DFT results

α-cristobalite SiO2(101) with a surface Si-CH3 density of 4.9 nm⁻², etch step (*O)3Si(CH3) + HF(g) + NH3(g) → (*O)2SiF(CH3) + *OH + NH3(g) (HF breaking the Si-O back bond, with NH3 as the proton's relay), periodic slab with a lateral area of 1.63 nm² by transition-state theory on r2SCAN+rVV10 (remark: this method missed its lab check on barriers; the saddle may be that of another motion) → log10(k/s⁻¹) for barrier crossing from the adsorbed state at 25 °C -8.4, log10(k/s⁻¹) for barrier crossing from the adsorbed state at 250 °C -0.2, log10(k/s⁻¹) for barrier crossing from the adsorbed state at 600 °C 4.2